step HCOOH* → CHOH* + O* on TMM-precovered Ru(10-15) (2.2 TMM/nm²), 1.35 nm² cell, tmm: trimethylenemethane; harmonic transition-state theory on RPBE//rev-vdW-DF2 (remark: the layer rearranges into a lower form than its reference; the layer has a lower arrangement that the search missed; counts from the reactant's rearranged layer; the search may have missed a lower arrangement of the layer); log10 of the reverse rate coefficient in s⁻¹ per surface site at 300 °C, for unit coverages of the reacting species 0.1
(110) face of GaSb with no preadsorbed species, etch step *GaF + HF(g) → *GaF-F + H (on 1 Sb), where F is shared with Ga (HF splitting its H-F bond; once the site has reacted with 1 HF), 1.58 nm² cell; r²SCAN+rVV10 (remark: charges from the smooth valence density); sum of the Bader charges of the atoms from the gas phase at the TS -0.56 e; net charge of the gas-derived atoms from Bader analysis of the adsorbed product state -0.97 e
amorphous InGaZnO_x (In/Ga/Zn molar ratio 2/3/1), Ga atom (neighbours O at 1.82, 1.86, 1.88 and 1.91 Å; nearest metal Zn at 2.98 Å; 2.56 Å from the defect) at interstitial H (charge +1; as a hydroxyl; nearest metals Ga at 2.4 Å, Ga at 2.5 Å, Ga at 2.6 Å, In at 2.8 Å and Zn at 2.8 Å); HSE06 ΔSCF on r²SCAN geometries (remark: not checked against measurements; a learned potential made the glass; without the cell's charged background, about 0.2 eV higher per unit of positive charge); E<sub>B</sub>(Ga 2p) − ⟨E<sub>B</sub>(Ga 2p, defect-free film)⟩ 0.27 eV
hydroxylated m-ZrO<sub>2</sub>(-111) at a bridging OH coverage of 4.5 nm⁻², C atom (in C7H12NZr; bonded to 3 H and N; one of 2 alike) of the adsorbed product of the step O-Zr(C5H5)(NMe2)2* → O-ZrH(C5H5)(NMe2)* + MeN=CH2 (earlier: ZrCp(NMe2)3 binds at O-H and loses NMe2 as HNMe2), coverage 0.75 per nm²; PBEsol ΔSCF on r²SCAN+rVV10 geometries (remark: its lab check passed, but had no case like this; the product may have lower forms); binding energy E<sub>b</sub> of the carbon 1s level with respect to the vacuum level of the surface without adsorbates (calibrated to one measured line) 290.02 eV
monoclinic HfO2 (P21/c), W on Hf's site next to Y on Hf's site, charge -1, spin 1, about C1 symmetry; r²SCAN on HSE06 geometries; total spin population on the Hf atoms 0.09 electrons; total spin population on the O atoms 0.46 electrons; total spin population on the W atoms 1.46 electrons; total spin population on the Y atoms 0.00 electrons
α-quartz SiO<sub>2</sub> (P3<sub>2</sub>21, #154), Bi-on-Si substitution (BiSi), charge 0, spin 1/2, about C1 symmetry, nucleus: Bi with 4 O at 2.02 to 2.11 Å, part of the defect, 2.11 Å from the atom with the most spin; HSE (remark: the isotropic part lacks core polarization); smallest-magnitude principal value of the ²⁰⁹Bi hyperfine tensor 22086 MHz; ²⁰⁹Bi hyperfine coupling, principal component of middle absolute value 22231 MHz; largest-magnitude principal value of the ²⁰⁹Bi hyperfine tensor 22351 MHz
amorphous InGaZnO4 of low density (5.24 g/cm³), O atom (bonded to 1 In and 2 Zn; 3.94 Å from the defect) at an O vacancy (charge +2; the missing O was bonded to 1 In, 1 Ga and 1 Zn; nearest metals Zn at 1.8 Å, In at 2.3 Å, Ga at 2.5 Å, Ga at 3.5 Å and In at 4.0 Å); r²SCAN (remark: not checked against measurements; a learned potential made the glass; includes a lasting rearrangement of the glass; without the cell's charged background, about 0.2 eV higher per unit of positive charge; with the core hole its sign may differ); O 1s binding energy shift without final-state effects, relative to the O average in the defect-free film -0.38 eV; O 1s binding energy shift without final-state effects, relative to the same atom in the absence of the defect 0.32 eV
Ta-doped 2H-MoTe<sub>2</sub> (P63/mmc) with 2% of Mo sites substituted (2.6×10²⁰ cm⁻³), bulk layered crystal, periodic array of neutral dopants, at the undoped r2SCAN+rVV10 lattice, no spin-orbit coupling; r²SCAN on r²SCAN+rVV10 geometries (remark: the same calculation in HSE06 missed its lab check); conductivity effective mass of the undoped host with the same number of holes in the rigid-band model 1.30 m_0; unscreened plasma energy of the undoped host in the rigid-band approximation at the same hole concentration 0.524 eV
bixbyite In<sub>2</sub>O<sub>3</sub>, complex formed by a Mo-on-In substitution and interstitial O (Mo<sub>In</sub>–O<sub>i</sub>), charge 0, spin 1/2, on the In site with 6 O at a mean 2.19 Å, about C1 symmetry, nucleus: In with 6 O at 2.13 to 2.31 Å, 3.31 Å from the atom with the most spin; r²SCAN on HSE06 geometries (remark: the isotropic part lacks core polarization); ¹¹⁵In isotropic hyperfine constant 250 MHz; anisotropic ¹¹⁵In hyperfine interaction constant b (A∥ = a + 2b) 4.68 MHz
gaseous GaMe2(NH2), name: amidodimethylgallium; binary-encounter-Bethe (BEB) theory on G0W0 levels//ωB97X-D3(BJ) (remark: not checked against measurements); Maxwellian electron-impact ionization rate coefficient at T<sub>e</sub> = 2 eV 3.4e-16 m³/s; Maxwellian electron-impact ionization rate coefficient at T<sub>e</sub> = 3 eV 2.7e-15 m³/s; Maxwellian electron-impact ionization rate coefficient at T<sub>e</sub> = 5 eV 1.7e-14 m³/s; Maxwellian electron-impact ionization rate coefficient at T<sub>e</sub> = 10 eV 8.8e-14 m³/s
reactant complex of the gas-phase oxidative addition Rh(EtCp)(CO) + H2O → RhH(EtCp)(OH)(CO), singlet; ωB97M-V//ωB97X-D3(BJ) (remark: not checked against measurements); H(298 K) − ΣH(free reactants, 298 K) -71.5 kJ/mol
Y-P co-doped Pbcn HfO<sub>2</sub> (3.12 cat.% Y, 3.12 cat.% P), stress-free, one quasi-random Hf30YPO64 cell; HSE06 on r²SCAN+rVV10 geometries (remark: not checked against measurements); calculated band-gap energy (counting any defect levels) 6.2 eV
a single Sn adatom on Os(0001); transition-state theory on PBEsol with r²SCAN+rVV10's prefactor (remark: the same calculation in r2SCAN+rVV10 missed its lab check on barriers; only a scale, as the barrier is under 3 kT); site-to-site jump frequency per path along the easiest direction at 250 °C 1e+11 s⁻¹; site-to-site jump frequency per path along the easiest direction at 400 °C 1.9e+11 s⁻¹
indium gallium oxide (amorphous, 3 In per 1 Ga), O atom (neighbours Ga at 1.91 Å (which has 4 O), In at 2.21 Å (6 O), In at 2.21 Å (5 O), In at 2.25 Å (5 O)), defect-free, quenched sample 8, 1 eV broadening, energy scale calibrated to ZnO's measured peak; r²SCAN with a full core hole (remark: not checked against measurements; a learned potential made the glass); maximum cross-section σ<sub>max</sub> of the 1st of 2 O K-edge absorption peaks 0.98 Mb; σ<sub>peak</sub> (O K-edge, 2nd of 2 peaks) 0.78 Mb
amorphous InGaZnO_x (In/Ga/Zn molar ratio 5/1/6), H atom (neighbours In at 1.71 Å (which has 4 O), Zn at 2.05 Å (4 O); nearest O at 2.31 and 2.39 Å) at an O vacancy with one H 3.3 Å away (charge -1; as H on metal; the missing O was bonded to 2 In and 2 Zn; the metals nearest to the vacant site are In at 1.6 Å, Zn at 1.8 Å, Zn at 2.0 Å, Zn at 2.3 Å and Zn at 3.6 Å); r²SCAN (remark: such values missed their lab check, which had only other elements; a learned potential made the glass; it may ionize in a larger cell; metals trap two of the electrons, and in HSE06 such forms are almost never as stable as charge +1); NQCC C_Q for ²H 0.076 MHz; electric-field-gradient (EFG) asymmetry η 0.02
cubic ZnS, interstitial Ru atom (Ru<sub>i</sub>); r²SCAN; net atomic charge of Ru from Bader analysis, defect charge state +2 0.54 e; net atomic charge of Ru from Bader analysis, defect charge state +1 0.35 e; net atomic charge of Ru from Bader analysis, defect charge state 0 0.15 e; net atomic charge of Ru from Bader analysis, defect charge state -1 -0.12 e; net atomic charge of Ru from Bader analysis, defect charge state -2 -0.30 e
diamond cubic Si (Fd-3m), interstitial F next to interstitial O, net spin 1 μB at charge 0 and 0 μB at charge -1, in a metastable form at charge 0; r²SCAN + one-dimensional multiphonon theory with HSE06 coupling (remark: one charge is never the lowest (negative U); such values missed their lab check badly, and real capture can be far faster); electron capture cross section by direct multiphonon emission at 300 K for the defect in charge state 0 7.6e-16 cm²
uncovered Ir(111) surface, reaction NH2* → NH* + H* (ligand's decomposition on a metal; following NH3 → NH2* + H), 1.02 nm² cell; r²SCAN+rVV10; transition-state interatomic distance of the N–H bond broken in the reaction 1.36 Å; lower bound on the size of the imaginary frequency along the reaction coordinate at the TS 1151 cm^-1
indium gallium oxide (amorphous, 1 In per 1 Ga), Ga atom (neighbours O at 1.81, 1.87, 1.99 and 2.08 Å; H at 1.59 Å; nearest metal Ga at 3.04 Å; 1.58 Å from the defect) at an O vacancy with one H 3.2 Å away (charge -1; as H on metal; the missing O was bonded to 3 In and 1 Ga; the metals nearest to the vacant site are Ga at 1.7 Å, In at 1.8 Å, In at 2.5 Å, Ga at 3.6 Å and Ga at 3.7 Å); LAK on r²SCAN geometries (remark: such values missed their lab check; a learned potential made the glass; metals trap two of the electrons, and in HSE06 such forms are almost never as stable as charge +1; the sign means little, as η is near 1); gallium-71 quadrupolar coupling C_Q 15.8 MHz; electric-field-gradient (EFG) asymmetry η 0.90
pristine molybdenum (110) surface, one impact of a neutral 25 eV Kr atom, incident along the normal, on a line that passes 0.87 Å from Mo at the top and 0.84 Å from Mo 2.1 Å below the top, slab at 0 K, depths below the host's highest atom, negative above it; r²SCAN molecular dynamics (remark: one trajectory, not a mean); ΔE<sub>pot</sub> at 1.3 fs -0.04 eV; ΔE<sub>pot</sub> at 9.8 fs -0.04 eV; ΔE<sub>pot</sub> at 18.4 fs 0.11 eV; ΔE<sub>pot</sub> at 27 fs 1.03 eV; ΔE<sub>pot</sub> at 36.1 fs 7.05 eV; ΔE<sub>pot</sub> at 43 fs 12.36 eV
w-AlN, complex formed by an O-on-N substitution and a Ti-on-Al substitution (ON–TiAl), charge 0, spin 1, about Cs symmetry, nucleus: O with 3 Al at 1.86 to 1.89 Å and 1 Ti at 2.16 Å, part of the defect, 2.16 Å from the atom with the most spin; r²SCAN on HSE06 geometries; nuclear quadrupole coupling constant of ¹⁷O 1.69 MHz; spin density integrated over the atom's Voronoi cell 0.078 electrons
amorphous InGaZnO_x (In/Ga/Zn molar ratio 2/1/1), O atom (of those within 4 Å) whose 1s level changes most at interstitial H (charge -1); HSE06 ΔSCF on r²SCAN geometries (remark: not checked against measurements; a learned potential made the glass; without the cell's charged background, about 0.2 eV higher per unit of positive charge; some sites aren't minima in HSE06; some sites include a lasting rearrangement of the glass; most sites probably have a lower form); ΔE<sub>B</sub>(O 1s) relative to the O average in the defect-free film (mean of the 4 sites coordinated to 1 In, 1 Ga and 1 Zn) -0.35 eV
an extra Ag atom in amorphous Al3O3N, mean over cells' lowest sites; DD-PBE0 on r²SCAN geometries (remark: not checked against measurements; a learned potential made the glass; charge or spin leaves the guest in some cells); (2+/+) double donor level above the valence band 1.60 eV
cubic SrTiO<sub>3</sub> (Pm-3m, #221), Gd-on-Sr substitution (GdSr); DD-RSH-CAM (remark: a further charge may be stable; this method missed its lab check); q<sub>max</sub> (stable charge states) 1 e; lowest stable defect charge state 0.00 e
otherwise clean GaAs(110) surface, reaction CH3* + H* → CH4(g) (recombinative desorption) at two bonded surface atoms (Ga-CH3 and Bi-H), 1.35 nm² cell; r²SCAN+rVV10 (remark: this method missed its lab check on barriers); activation energy 0.87 eV; E<sub>a</sub>,rev (from adsorbed products) 1.84 eV
the aqueous equilibrium [GaI(H2O)5]²⁺ + I⁻ ⇌ [GaI2(H2O)4]⁺ + H2O; DLPNO-CCSD(T)/CBS//B3LYP-D4 plus ωB97M-V/SMD solvation with no outer waters (remark: the same calculation in ωB97M-V/SMD missed its lab check; the method's mean absolute error on like measurements is 9.5 log units); log K for binding at 25 °C 2.9
Sr-Ge codoped zincblende AlN with 4.17% and 4.17% of the cations replaced, respectively, stress-free, one quasi-random Al44Sr2Ge2N48 cell; r²SCAN+rVV10 (remark: not checked against measurements); E − E<sub>wz</sub> 64.7 meV per formula unit
bare Si0.5Ge0.5(100), with buckled dimers (p(2×2)), surface Ge atom (bonded to Si and 2 Ge, and to Ru of the adsorbate; 0.4 Å below the adsorbate-free surface's top heavy atom) beside intact adsorbed RuCp2, coverage 0.82 per nm²; r²SCAN ΔSCF on r²SCAN+rVV10 geometries (remark: its lab check passed, but had no case like this; one random arrangement of the alloy; partly dissociated, with a bond stretched by over 18%; a 3p hole stands in for the 3d one); binding energy E<sub>b</sub> of the germanium 3d5/2 level with respect to the vacuum level of the surface without adsorbates (calibrated to one measured line) 33.77 eV; XPS chemical shift of Ge 3d5/2 from the substrate component -0.15 eV; initial-state component of the Ge 3d5/2 binding energy shift with respect to the substrate line -0.06 eV; core-hole screening contribution to the Ge 3d5/2 BE shift relative to the substrate signal -0.09 eV
β-Si<sub>3</sub>N<sub>4</sub>(0001) surface with 6.0 NH<sub>2</sub> and 6.0 NH groups per nm², Hf atom (in a molecule with no bond to the surface; bonded to 4 N) of intact adsorbed Hf(NEt2)4, coverage 0.67 per nm²; PBEsol ΔSCF on r²SCAN+rVV10 geometries (remark: not checked against measurements; less sure for a transition metal in a compound); core-level Hf 4f7/2 binding-energy shift (relative to Hf bonded to 4 N in gaseous Hf(NEt2)4) -0.60 eV
the gas-phase oxygen transfer Co(CH2CHCH2)(CO)2 + N2O → CoO(CH2CHCH2)(CO)2 + N2; PW6B95-D3(BJ)//ωB97X-D3(BJ) (remark: the same calculation in ωB97M-V missed its lab check on transition metals' reaction enthalpies; a species has a lower, rearranged form); ΔH of reaction at 298 K -46.9 kJ/mol
sinoite (Si<sub>2</sub>N<sub>2</sub>O), complex formed by a B-on-Si substitution and a C-on-N substitution (BSi–CN), charge -1, spin 1/2, about C1 symmetry, nucleus: N with 3 Si at 1.72 to 1.73 Å, 2.83 Å from the atom with the most spin; r²SCAN on HSE06 geometries; C<sub>Q</sub>(¹⁴N) -1.95 MHz; spin density integrated over the atom's Voronoi cell 0.030 electrons
CoCl(ads) on (Co,Si)-terminated CoSi(100) with CH<sub>3</sub>(ads) already present at 6.8 nm⁻², 1.17 nm² cell; rev-vdW-DF2 (remark: this method missed its lab check on clean surfaces; the layer rearranges into a higher form than its reference, and a lower one may exist); formation energy E<sub>f</sub> with respect to solid cobalt and gaseous HCl and H<sub>2</sub> -0.67 eV; change in E<sub>ads</sub> with respect to the pristine surface (positive = less strongly bound) 0.17 eV